{"formula": "cubic BAs", "sg": "F-43m", "case": "C on As's site next to Si on B's site, charge 0, C3v symmetry, local vibrational mode: the 3rd highest of 9, mostly of atoms other than the defect's C and Si, 2-fold degenerate, in a phonon gap", "xc": "HSE06 at r²SCAN's lattice", "remark": "its lab check passed, but had no case like this", "harmonic vibrational frequency (64-site supercell, single k-point) [cm^-1]": 602}
{"formula": "IrSi", "sg": "Pnma, No. 62", "case": "self-supporting film (orientation (101), thickness 1.66 nm), 24 atomic layers, both faces Ir-terminated and cut 0.21 Å above the next Si layer", "xc": "PBEsol + non-self-consistent spin-orbit coupling on rescaled r²SCAN geometries", "remark": "functionals differ widely on its moments", "density of states at the Fermi level [states/(eV atom)]": 0.492}
{"formula": "HfO₂ (amorphous) on WSe₂ (monolayer)", "case": "O dangling bond (backed by two Hf) with F in place of the O (charge 0; 1.4 Å into the amorphous HfO2 from the interface; nearest its centre are F at 0.0 Å, Hf at 2.1 Å and Hf at 2.1 Å) in a stack", "xc": "PBEsol on HSE06+D3(BJ) geometries", "remark": "atoms' shifts narrowly missed their lab check; one small model of the interface", "defect-induced initial-state O 1s binding-energy shift for one atom 4.0 Å from the defect center (higher-valued of 2 site types at that distance) [eV]": 0.00}
{"formula": "amorphous In-Ga oxide (In:Ga = 1:5)", "case": "In atom (bonded to 6 O; 3.46 Å from the defect) at an O vacancy holding one H (charge +1; as H on metal; the missing O was bonded to 3 Ga; nearest metals Ga at 2.0 Å, Ga at 2.1 Å, Ga at 2.2 Å, In at 3.5 Å and In at 3.7 Å)", "xc": "r2SCAN meta-GGA", "remark": "not checked against measurements; a learned potential made the glass; without the cell's charged background, about 0.2 eV higher per unit of positive charge; with the core hole its sign may differ", "initial-state contribution to the In 1s binding energy shift from the average over In atoms in the defect-free film [eV]": 0.18, "initial-state indium 1s core-electron binding energy minus that of the same atom without the defect [eV]": -0.07}
{"formula": "amorphous InGaZnO4 (cooled at 3 K/ps)", "case": "O atom (bonded to 1 In, 1 Ga and 2 Zn; 3.80 Å from the defect) at an O vacancy (charge 0; the missing O was bonded to 2 In and 1 Ga; nearest metals In at 1.4 Å, In at 2.3 Å, Ga at 2.4 Å, In at 3.1 Å and Zn at 3.2 Å)", "xc": "r2SCAN meta-GGA", "remark": "such values missed their lab check; a learned potential made the glass; the sign means little, as η is near 1", "NQCC C_Q for ¹⁷O [MHz]": 3.58, "quadrupole asymmetry parameter η": 0.93}
{"formula": "4H-SiC", "sg": "P6₃mc, No. 186", "case": "germanium dopant on a silicon site next to a boron dopant on a carbon site, 4H polytype, charge +1, spin 1, on the hexagonal site of Si and the quasi-cubic site of C, about C1 symmetry", "xc": "HSE06 hybrid DFT", "remark": "the ground state is unsure", "net spin magnetization summed over all B sites [electrons]": 0.56, "net spin magnetization summed over all C sites [electrons]": 1.11, "net spin magnetization summed over all Ge sites [electrons]": 0.09, "net spin magnetization summed over all Si sites [electrons]": 0.25}
{"formula": "single Co adatom on the Al_0.75Ga_0.25 top layer of Al(111)", "xc": "RPBE", "remark": "the same calculation in r2SCAN+rVV10 missed its lab check on metal adatoms; the adatom is metastable, as it's lower once it enters or rearranges the surface; functionals disagree on its spin; the added element's arrangement is assumed", "E_ad, free-atom reference (negative for exothermic adsorption) [eV]": -3.216}
{"formula": "β-Ga2O3", "sg": "C2/m", "case": "Hf on Ga's site next to Li on Ga's site, charge +1, spin 1, on the Ga site with 4 O at a mean 1.84 Å and the Ga site with 6 O at a mean 2.00 Å, about C1 symmetry, nucleus: O with 3 Ga at 1.86 to 2.00 Å, 4.95 Å from the atom with the most spin", "xc": "PBEsol on HSE06 geometries", "¹⁷O Fermi contact term [MHz]": -11.4, "A_dip(¹⁷O) (A∥ = A_iso + 2A_dip) [MHz]": -14.7, "¹⁷O nuclear quadrupole coupling e²Qq/h [MHz]": 2.74, "N↑ − N↓ in the atom's Voronoi cell [electrons]": 0.181}